Simulation summary

According to HSE06 ΔSCF on r2SCAN geometries, an In atom (with a share of the trapped electrons; neighbours O at 2.12, 2.19, 2.20, 2.28 and 2.28 Å; nearest metal In at 2.96 Å; 2.07 Å from the defect) at an O vacancy holding one H (charge -1; as H on metal; the missing O was bonded to 3 In; nearest metals In at 1.6 Å, In at 2.1 Å, In at 2.2 Å, Ga at 2.9 Å and Ga at 3.5 Å) in non-crystalline InGaZnO4 formed by cooling at 3 kelvin per picosecond (remark: not checked against measurements; a learned potential made the glass; metals trap two of the electrons, and in HSE06 such forms are almost never as stable as charge +1; without the cell's charged background, about 0.2 eV higher per unit of positive charge) has a core-level In 3d binding-energy shift (relative to its element's mean in the defect-free film) of -0.59 eV.